Calculated properties

Crystal	Space group	Functional	Result
TaVGa	#74	r²SCAN-L	D(E) averaged from about 0.2 eV below to about 0.2 eV above EF 0.719 states/eV per atom
ScRhZn2	I4/mmm	WC	D(E) averaged from about 0.2 eV below to about 0.2 eV above EF 0.324 states/eV per atom; average electron speed at the Fermi level 6.773 10⁵ m/s
Ba2PtSi	R3m	LDA	D(E) averaged from about 0.2 eV below to about 0.2 eV above EF 0.751 states/eV per atom; average electron speed at the Fermi level 2.734 10⁵ m/s
Ru2Rh	#155	optB88-vdW	D(E) averaged from about 0.2 eV below to about 0.2 eV above EF 0.913 states/eV per atom